{"formula": "LuRu", "sg": "Pm-3m, cubic", "xc": "PBEsol", "density of states within about 0.2 eV of the Fermi level [states/eV per atom]": 1.073, "mean Fermi velocity [10⁵ m/s]": 4.783, "Drude plasma energy (mean over directions) [eV]": 7.266, "resistivity times mean free path, ρλ (mean over directions) [10⁻¹⁶ Ω m²]": 6.537}
{"formula": "SbSO", "sg": "I4/mmm, tetragonal", "case": "-2% strain applied along the [110] axis", "xc": "r2SCAN", "energy relative to the unstrained cell [meV/atom]": 4.464, "uniaxial stress, positive in tension [GPa]": -4.124}
{"formula": "Li2MgSiSe3S", "sg": "P1, triclinic", "xc": "r2SCAN", "density [g/cm³]": 3.043, "mean distance to the nearest neighbour [Å]": 2.315, "lattice constant a [Å]": 5.813, "lattice constant b [Å]": 5.852, "lattice constant c [Å]": 6.734, "mean distance from the Si site to its 4 nearest neighbours [Å]": 2.244}
{"formula": "MnCoNiMg", "sg": "F-43m, cubic", "xc": "HISS", "calculated band gap [eV]": 0.0}
{"formula": "In3AlN3P", "sg": "P3m1, trigonal", "xc": "r2SCAN", "lowest optical phonon at the zone centre (negative if imaginary) [cm⁻¹]": 58.49}
{"formula": "BeZnPb2N4", "sg": "I-4", "xc": "PET-MAD-S 1.6+D3(BJ) (machine-learned potential)", "shear modulus (Hill average) [GPa]": 67.42, "Young's modulus (Hill average) [GPa]": 173.9, "elastic constant C11 [GPa]": 187.9, "elastic constant C12 [GPa]": 114.3, "elastic constant C13 [GPa]": 109.6, "elastic constant C33 [GPa]": 195.0}
{"formula": "CoCu7", "sg": "Fm-3m, cubic", "xc": "AM05", "remark": "not the ground state", "calculated band gap [eV]": 0.0}
{"formula": "Sr6AlFeO2", "sg": "Fm-3m, cubic", "case": "-1.5% strain applied along the [111] axis", "xc": "PBEsol", "lattice constant a [Å]": 10.13, "density [g/cm³]": 4.098, "mean distance to the nearest neighbour [Å]": 2.737, "shortest distance from Sr to its first shell of neighbours [Å]": 2.530, "longest distance from Sr to its first shell of neighbours [Å]": 2.533, "mean transverse strain [%]": 0.299}
{"formula": "Ba2CuAgO3", "sg": "Cm, monoclinic", "xc": "PBEsol", "formation energy [eV per atom]": -1.6}
{"formula": "Rb2CdF4", "sg": "I4/mmm, tetragonal", "case": "(001) plane strained biaxially by +0.8%", "xc": "HSEsol", "calculated smallest direct gap [eV]": 6.868}
{"formula": "Fe3GaPb2", "sg": "P6/mmm, hexagonal", "xc": "PBEsol", "volume [Å³ per atom]": 17}
{"formula": "Ti5NbC3N3", "sg": "P3m1, trigonal", "xc": "PBEsol", "lowest optical phonon at the zone centre (negative if imaginary) [cm⁻¹]": 117.0, "resistivity from phonons at 300 K (in the basal plane) [μΩ cm]": 17.33, "resistivity from phonons at 300 K (along c) [μΩ cm]": 24.34, "electron-phonon coupling constant λ": 0.531, "electrons' mean free path at 300 K [nm]": 5.735}
{"formula": "RhAl4", "sg": "R-3m, rhombohedral", "xc": "PBEsol+DMFT", "calculated band gap [eV]": 0.0}
{"formula": "BaAg2InSn", "sg": "Imm2", "xc": "PBEsol", "formation energy [eV per atom]": -0.3}
{"formula": "Mg4Nb2Pd3Au3", "sg": "I4/mmm", "xc": "PET-OMat-S (machine-learned potential)", "remark": "doubtful: the cell and its end members may not have kept one structure", "energy of mixing from Mg2NbPd3 and Mg2NbAu3 in the P4/mmm structure [meV/atom]": -7.353}
{"formula": "LaNi2PO", "sg": "Cmcm, orthorhombic", "xc": "PBEsol", "density of states within about 0.2 eV of the Fermi level [states/eV per atom]": 0.468, "shear modulus (Hill average) [GPa]": 78.39, "Young's modulus (Hill average) [GPa]": 202.5, "Poisson's ratio (Hill average)": 0.292, "longitudinal speed of sound in a polycrystal [km/s]": 5.946, "transverse speed of sound in a polycrystal [km/s]": 3.225}
{"formula": "Pt10GaSn", "sg": "P-1, triclinic", "xc": "HSEsol", "volume [Å³ per atom]": 15}
{"formula": "NaInS2", "sg": "P3m1, trigonal", "xc": "AM05", "electron effective mass [electron masses]": 0.20}
{"formula": "Rb4HCl2Br", "sg": "P2/m, monoclinic", "case": "+0.5% strain applied along the [100] axis", "xc": "PET-OMAD-S (machine-learned potential)", "lowest optical phonon at the zone centre (negative if imaginary) [cm⁻¹]": 34.43}
{"formula": "Ba3SrCl4Br4", "sg": "I4mm", "xc": "WC", "remark": "doubtful: it includes the strain energy of another functional's geometry", "energy of mixing from SrClBr and BaClBr in the P4/nmm structure [meV/atom]": 4.185}
{"formula": "HfZrCr2Mo2", "sg": "Imm2", "xc": "HSE03", "volume [Å³ per atom]": 16}
{"formula": "Sc2Zn3Ge", "sg": "R-3m, rhombohedral", "xc": "LDA", "volume [Å³ per atom]": 16}
{"formula": "Ti3TaO", "sg": "Pm-3m", "xc": "MACE-MPA-0 (machine-learned potential)", "remark": "without LO-TO splitting", "highest zone-center phonon [cm⁻¹]": 366}
{"formula": "VS2IBr", "sg": "P-1", "xc": "HSE06+D3", "lowest optical phonon at the zone centre (negative if imaginary) [cm⁻¹]": 64.05}